Simulation summary

Ti3C2P (P6_3/mmc, #194) was studied in DFT (r2SCAN), where its modulus of rigidity equals 147 GPa and its Young's modulus (Y) equals 359 GPa.

Within derived from AMSET without the carriers' screening of phonons (r2SCAN's bands fitted to HSE06's, with spin-orbit coupling), and from the phonons' Boltzmann equation (r2SCAN+rVV10), ordered Mg0.8Cd0.2Se (I-4, #82) (temperature: 300) is found to have a figure of merit zT at 600 K and optimal electron doping, with κl scaled from its 300 K value of 0.054.

L10 FePd was studied in r2SCAN+DMFT at 600 K with a fixed double counting, where its resistivity change with the assumed scattering rate scaled by 0.1 equals 6 %, its DMFT power factor in the paramagnetic state at 600 K equals 1.1 μW/(cm K²) and its paramagnetic-state electron thermal conductivity at 600 K from dynamical mean-field theory equals 14.4 W/mK.

Within hybrid DFT (HSE06), ordered CuGa0.5Al0.5O2 (P-3m1, #164) is found to have a lattice thermal conductivity along the a axis at room temperature from the Boltzmann transport equation with HSE06 of 31.03 W/mK, a lattice thermal conductivity κb at room temperature from HSE06 BTE calculations of 31.03 W/mK, a BTE-predicted c-direction phonon thermal conductivity κph at room temperature in HSE06 of 51.96 W/mK, a phonon MFP at 50% of cumulative κL at room temperature from the HSE06 Boltzmann transport equation of 141.7 nm, an isotopically pure mean κL at room temperature (HSE06, BTE) of 38.66 W/mK and a four-phonon scattering rate normalized to the total rate for heat-carrying phonons at room temperature (BTE at the HSE06 level) of 6.9 %.

CsMgP (P4/nmm, #129) was studied in HSEsol, of the electrons alone, at long wavelengths, where its n_max − n_min equals 0.215 and its refractive index n equals 2.427.

Within the Boltzmann equation for a metal (r2SCAN, scaled by Ziman's formula, with PBEsol's spin-orbit correction), Ca2Tl2N (P-3m1, #164) (spin-orbit: if heavy) is found to have a phonon-limited resistivity at 77 K from the Ziman formula (r2SCAN, including any spin-orbit correction) of 25.72 μΩ-cm.

η-Hf3N2 (R-3m, #166) was studied in r2SCAN, intrinsic part, bands filled at 300 K, where its r²SCAN intrinsic SHC for a spin current polarized along its flow direction equals 120 ħ/e S/cm and its σSH (r2SCAN) equals -365 ħ/e S/cm.

SnP2Se6 (R3, #146) was studied in strained cells' levels (r2SCAN, without spin-orbit coupling), where its hole deformation potential Ξh equals 1.5 eV.

Within DFT (r2SCAN), Ir2Si3(20-21) (P6_3/mmc, #194) is found to have a surface energy of 1.53 J m-2.

Within DFT (r2SCAN), 4H-ZnS (P6_3mc, #186) is found to have a modulus of rigidity of 36 GPa and a Young's modulus (Y) of 93 GPa. In the lab, ZnS (cubic, F-43m) shows a shear modulus of 33 GPa (polycrystal, 293 K). In the lab, ZnS (phase not stated) shows a Young's modulus of 75 GPa (CVD material).

Within DFT (r2SCAN), Zn3Te2Se (Cc) is found to have a highest principal lattice thermal conductivity (LTC) at room temperature from an r2SCAN phonon BTE calculation of 11.07 W/mK and an increase in κL from natural abundance to isotopically pure at room temperature in r2SCAN of 3.3 %.

Within r2SCAN, quasi-harmonic to first order, FeCo7 (Im-3m) is found to have a mean linear thermal expansion coefficient at room temperature from r2SCAN of 7.83 ppm/K, an average linear thermal expansion coefficient from 300 to 1000 K calculated with r2SCAN of 8.5 ppm/K, a Grüneisen γ (300 K, r²SCAN) of 1.38 and a r2SCAN thermal pressure coefficient at room temperature of 4.84 MPa/K.